Simulation summary

Calculations on the (110) facet of La4Se5Y (I4/mmm) (11.9 Å film) with DFT-LDA yield a vacuum work function of 2.93 eV.